Simulation summary

β-Si3N4(0001) with 6.0 Cl and 6.0 NH per nm², etch step (*N)2(*NH)SiCl + HF(g) → (*N)(*NH)SiClF + *NH (HF breaking the Si-N back bond (to *N)), 1.50 nm² cell / transition-state theory on HSE06-D3(BJ)//r²SCAN+rVV10 with a CCSD(T) cluster correction (remark: r2SCAN+rVV10 missed its lab check on barriers; a higher saddle may lie on the way) / base-10 logarithm of the reaction rate in s⁻¹ per unoccupied site, starting from the gaseous reactant at 1 Torr and 25 °C -28.4 / base-10 logarithm of the reaction rate in s⁻¹ per unoccupied site, starting from the gaseous reactant at 1 Torr and 250 °C -15.3 / base-10 logarithm of the reaction rate in s⁻¹ per unoccupied site, starting from the gaseous reactant at 1 Torr and 600 °C -8.2 / common logarithm of the rate coefficient in s⁻¹ for crossing the barrier from the adsorbed state at 25 °C -21.9
diamond(100)-(2×1):H, one H on each dimer atom, etch step (*C)CH3 + H(g) → *C• + CH4(g) (H• breaking the last C-C back bond; once the site has reacted with 2 H2), surface unit cell of 1.01 nm² / transition-state theory on ωB97M-V//r²SCAN+rVV10 (remark: r2SCAN+rVV10 missed its lab check on barriers; semilocal DFT tends to lower or remove radicals' barriers) / log10 of the rate per vacant site in s⁻¹ for barrier crossing from the gas phase, 1 Torr and 25 °C -6.7 / log10 of the rate per vacant site in s⁻¹ for barrier crossing from the gas phase, 1 Torr and 250 °C -1.4 / log10 of the rate per vacant site in s⁻¹ for barrier crossing from the gas phase, 1 Torr and 600 °C 1.4
α-quartz SiO2(0001) with 9.7 geminal silanols per nm², etch step (*O)2SiF2 + ClF3(g) → (*O)SiF3 + *OClF2 (ClF3 breaking the Si-O back bond), 1.44 nm² cell / transition-state theory on rev-vdW-DF2//r²SCAN+rVV10 (remark: r2SCAN+rVV10 missed its lab check on barriers; a lower path may exist) / base-10 logarithm of the reaction rate in s⁻¹ per unoccupied site, starting from the gaseous reactant at 1 Torr and 25 °C -14.6 / base-10 logarithm of the reaction rate in s⁻¹ per unoccupied site, starting from the gaseous reactant at 1 Torr and 250 °C -8.3 / base-10 logarithm of the reaction rate in s⁻¹ per unoccupied site, starting from the gaseous reactant at 1 Torr and 600 °C -4.7 / common logarithm of the rate coefficient in s⁻¹ for crossing the barrier from the adsorbed state at 25 °C -12.9 / common logarithm of the rate coefficient in s⁻¹ for crossing the barrier from the adsorbed state at 250 °C -2.5 / common logarithm of the rate coefficient in s⁻¹ for crossing the barrier from the adsorbed state at 600 °C 3.0
4H-SiC(000-1), with one H on each top C atom, etch step (*Si)3CH + HF(g) → (*Si)3CF + H2(g) (HF replacing H), 0.98 nm² cell / transition-state theory on rev-vdW-DF2//r²SCAN+rVV10 (remark: r2SCAN+rVV10 missed its lab check on barriers; on the hexagonally stacked one of this polytype's two terraces) / base-10 logarithm of the reaction rate in s⁻¹ per unoccupied site, starting from the gaseous reactant at 1 Torr and 25 °C -52.6 / base-10 logarithm of the reaction rate in s⁻¹ per unoccupied site, starting from the gaseous reactant at 1 Torr and 250 °C -28.3 / base-10 logarithm of the reaction rate in s⁻¹ per unoccupied site, starting from the gaseous reactant at 1 Torr and 600 °C -15.2 / common logarithm of the rate coefficient in s⁻¹ for crossing the barrier from the adsorbed state at 25 °C -46.3
amorphous ZrF4, ligand transfer F* + SiCl2(CH3)2 → Cl* + SiFCl(CH3)2, which hands Cl to a top Zr atom (originally bonded to 6 F), 1.39 nm² cell / transition-state theory on HSE06-D3(BJ)//r²SCAN+rVV10 (remark: r2SCAN+rVV10 missed its lab check on barriers; one site of one small amorphous model) / log10 of the rate per vacant site in s⁻¹ for barrier crossing from the gas phase, 1 Torr and 150 °C -2.4 / log10 of the rate per vacant site in s⁻¹ for barrier crossing from the gas phase, 1 Torr and 250 °C -1.9 / log10 of the rate per vacant site in s⁻¹ for barrier crossing from the gas phase, 1 Torr and 350 °C -1.5 / log10 of the unimolecular rate constant in s⁻¹ at 150 °C, adsorbed state to transition state 4.0 / log10 of the unimolecular rate constant in s⁻¹ at 250 °C, adsorbed state to transition state 5.6 / log10 of the unimolecular rate constant in s⁻¹ at 350 °C, adsorbed state to transition state 6.7
silicon (100) surface in the 2×1 reconstruction with one chlorine atom at each end of every dimer, etch step Cl2(g) → Cl (held as an anion, near the surface but with no covalent bond to it) + Cl (on the site's own Si and its neighbour Si), with the surface's Si-Si (the named bond) parted (the first reaction of Cl2 near the Si-Si dimer bond of (*Si)2(*SiCl)SiCl; biaxially strained by -2%), 1.14 nm² supercell / transition-state theory on r²SCAN+rVV10 (remark: this method missed its lab check on barriers; another bond may react more easily) / base-10 logarithm of the reaction rate in s⁻¹ per unoccupied site, starting from the gaseous reactant at 1 Torr and 25 °C -7.4 / base-10 logarithm of the reaction rate in s⁻¹ per unoccupied site, starting from the gaseous reactant at 1 Torr and 250 °C -3.2 / base-10 logarithm of the reaction rate in s⁻¹ per unoccupied site, starting from the gaseous reactant at 1 Torr and 600 °C -0.8 / common logarithm of the rate coefficient in s⁻¹ for crossing the barrier from the adsorbed state at 25 °C -0.4 / common logarithm of the rate coefficient in s⁻¹ for crossing the barrier from the adsorbed state at 250 °C 4.7
H-covered, 2×2-reconstructed GaP(001) surface, reaction Ga(CH3)3(g) + H* → Ga(CH3)2* + CH4(g) (exchange with a surface group; the molecule's C atom bonds to the surface group's H atom, and the rest of the molecule stays on the surface) at a surface P atom, one hydrogen bonded to each dimer, in-plane cell area 1.18 nm² / transition-state theory on r²SCAN+rVV10 (remark: not checked against measurements) / log₁₀ of the rate of crossing the barrier from the gas, per free site, in s⁻¹, at p = 1 Torr and T = 400 °C -0.5 / log₁₀ of the rate of crossing the barrier from the gas, per free site, in s⁻¹, at p = 1 Torr and T = 550 °C -0.4 / log₁₀ of the rate of crossing the barrier from the gas, per free site, in s⁻¹, at p = 1 Torr and T = 700 °C -0.3 / log10 of the rate coefficient in s⁻¹ for crossing the barrier out of the adsorbed state at 400 °C 5.9 / log10 of the rate coefficient in s⁻¹ for crossing the barrier out of the adsorbed state at 550 °C 7.1 / log10 of the rate coefficient in s⁻¹ for crossing the barrier out of the adsorbed state at 700 °C 7.9
mono-F-terminated Ge(110), one F per top-layer Ge, etch step (*Ge)GeF3 + Br(g) → *Ge• + GeBrF3(g) (Br• breaking the last Ge-Ge back bond; once the site has reacted with 2 F2), surface unit cell of 1.36 nm² / transition-state theory on rev-vdW-DF2//r²SCAN+rVV10 (remark: r2SCAN+rVV10 missed its lab check on barriers; semilocal DFT tends to lower or remove radicals' barriers; without the halogen atom's spin-orbit coupling) / log10 of the rate per vacant site in s⁻¹ for barrier crossing from the gas phase, 1 Torr and 25 °C 4.3 / log10 of the rate per vacant site in s⁻¹ for barrier crossing from the gas phase, 1 Torr and 250 °C 4.2 / log10 of the rate per vacant site in s⁻¹ for barrier crossing from the gas phase, 1 Torr and 600 °C 4.2